First-principles data

| Crystal | Case | Method | Remark | Result |
|---|---|---|---|---|
| a-Ga-Zn-O (cation ratio Ga:Zn = 1:2) | O atom (bonded to 1 Ga and 3 Zn; 3.19 Å from the defect) at interstitial H (charge -1; as H on metal; nearest metals Zn at 1.6 Å, Zn at 1.7 Å, Zn at 2.9 Å, Zn at 3.1 Å and Ga at 3.2 Å) | LAK on r2SCAN geometries | such values missed their lab check; a learned potential made the glass; usually not the lowest form at this charge; the sign means little, as η is near 1 | ¹⁷O quadrupolar coupling constant C_Q -2.26 MHz |
| a-In-Ga-O (cation ratio In:Ga = 1:5) | O atom (bonded to 1 In and 2 Ga; 3.84 Å from the defect) at an O vacancy (charge 0; the missing O was bonded to 3 Ga; nearest metals Ga at 1.5 Å, Ga at 1.7 Å, Ga at 1.9 Å, Ga at 3.6 Å and Ga at 3.6 Å) | r2SCAN | such values missed their lab check; a learned potential made the glass | ¹⁷O quadrupolar coupling constant C_Q 4.92 MHz; quadrupolar asymmetry 0.48 |
| amorphous In-Ga oxide (In:Ga = 1:2) | O atom (neighbours Ga at 1.83 Å (which has 4 O), Ga at 1.90 Å (3 O), In at 2.11 Å (5 O); 2.42 Å from the defect) at an O vacancy holding one H (charge +1; as H on metal; the missing O was bonded to 1 In and 2 Ga; nearest metals Ga at 1.7 Å, In at 2.2 Å, Ga at 2.4 Å, In at 3.2 Å and Ga at 3.6 Å) | LAK on r2SCAN geometries | such values missed their lab check; a learned potential made the glass | ¹⁷O quadrupolar coupling constant C_Q 4.37 MHz; quadrupolar asymmetry 0.22 |
| amorphous In2O3 | O atom (bonded to 4 In; 2.97 Å from the defect) at an O vacancy (charge +2; the missing O was bonded to 4 In; nearest metals In at 2.2 Å, In at 2.6 Å, In at 2.7 Å, In at 2.8 Å and In at 3.6 Å) | HSE06 on r2SCAN geometries | such values missed their lab check; a learned potential made the glass; includes a lasting rearrangement of the glass | ¹⁷O quadrupolar coupling constant C_Q -1.97 MHz |
| a-InGaZnO (In:Ga:Zn = 5:1:3) | O atom (bonded to 3 In and 1 Ga; 3.99 Å from the defect) at an O vacancy (charge 0; the missing O was bonded to 2 In and 2 Zn; nearest metals Zn at 1.5 Å, In at 1.9 Å, In at 2.0 Å, Zn at 2.9 Å and Zn at 3.5 Å) | LAK on r2SCAN geometries | such values missed their lab check; a learned potential made the glass; the structure isn't a minimum in HSE06 | ¹⁷O quadrupolar coupling constant C_Q 2.58 MHz |
| a-InGaZnO (In:Ga:Zn = 1:2:1) | O atom (bonded to 2 Ga and 1 Zn; 3.06 Å from the defect) at an O vacancy (charge 0; the missing O was bonded to 2 Ga and 1 Zn; nearest metals Zn at 1.6 Å, Ga at 1.7 Å, Ga at 2.3 Å, Ga at 2.8 Å and Zn at 3.7 Å) | r2SCAN | such values missed their lab check; a learned potential made the glass | ¹⁷O quadrupolar coupling constant C_Q 5.69 MHz; quadrupolar asymmetry 0.47 |
| amorphous Ga-Zn oxide (Ga:Zn = 2:1) | O atom (bonded to 1 Ga and 2 Zn; 2.95 Å from the defect) at an O vacancy (charge 0; the missing O was bonded to 2 Ga and 1 Zn; nearest metals Ga at 1.2 Å, Ga at 1.5 Å, Zn at 2.7 Å, Ga at 3.5 Å and Zn at 3.6 Å) | HSE06 on r2SCAN geometries | such values missed their lab check; a learned potential made the glass; includes a lasting rearrangement of the glass | ¹⁷O quadrupolar coupling constant C_Q 4.72 MHz |
| a-In-Zn-O (cation ratio In:Zn = 1:2) | O atom (of a hydroxyl; neighbours In at 2.17 Å (which has 6 O), In at 2.18 Å (6 O), Zn at 2.19 Å (4 O); H at 0.970 Å; 0.97 Å from the defect) at an O vacancy holding two H (charge +2; as one H on metal and a hydroxyl; the missing O was bonded to 1 In and 3 Zn; nearest metals Zn at 1.7 Å, In at 1.9 Å, Zn at 2.2 Å, Zn at 2.7 Å and In at 3.3 Å) | HSE06 on r2SCAN geometries | such values missed their lab check; a learned potential made the glass | ¹⁷O quadrupolar coupling constant C_Q -5.78 MHz; quadrupolar asymmetry 0.46 |
| amorphous In-Ga-Zn oxide (In:Ga:Zn = 2:3:1) | O atom (bonded to 1 In, 1 Ga and 1 Zn; 2.83 Å from the defect) at an O vacancy holding one H (charge +1; as H on metal; the missing O was bonded to 2 In and 1 Ga; nearest metals Ga at 1.9 Å, In at 1.9 Å, In at 2.5 Å, Ga at 2.9 Å and Zn at 3.0 Å) | HSE06 on r2SCAN geometries | such values missed their lab check; a learned potential made the glass | ¹⁷O quadrupolar coupling constant C_Q 6.09 MHz |
| Ga₂O₃ with an amorphous structure | O atom (bonded to 3 Ga; 3.85 Å from the defect) (the lower in coupling of 2 such) at an O vacancy (charge +2; the missing O was bonded to 3 Ga; nearest metals Ga at 1.7 Å, Ga at 2.1 Å, Ga at 2.8 Å, Ga at 3.1 Å and Ga at 3.6 Å) | HSE06 on r2SCAN geometries | such values missed their lab check; a learned potential made the glass; includes a lasting rearrangement of the glass | ¹⁷O quadrupolar coupling constant C_Q 5.50 MHz |
| a-Ga-Zn-O (cation ratio Ga:Zn = 5:1) | O atom (bonded to 3 Ga; 2.74 Å from the defect) at an O vacancy (charge +2; the missing O was bonded to 3 Ga; nearest metals Ga at 2.0 Å, Ga at 2.1 Å, Ga at 2.7 Å, Ga at 2.7 Å and Zn at 3.2 Å) | r2SCAN | such values missed their lab check; a learned potential made the glass | ¹⁷O quadrupolar coupling constant C_Q 4.48 MHz; quadrupolar asymmetry 0.48 |
| a-InGaZnO (In:Ga:Zn = 3:1:1) | O atom (bonded to 2 In and 1 Ga; 3.26 Å from the defect) at an O vacancy with one H 3.9 Å away (charge -1; as H on metal; the missing O was bonded to 2 In and 1 Zn; the metals nearest to the vacant site are Ga at 1.1 Å, Zn at 1.8 Å, Zn at 2.0 Å, In at 3.3 Å and Zn at 3.4 Å) | HSE06 on r2SCAN geometries | such values missed their lab check; a learned potential made the glass; it may ionize in a larger cell; metals trap two of the electrons, and in HSE06 such forms are almost never as stable as charge +1 | ¹⁷O quadrupolar coupling constant C_Q -3.82 MHz |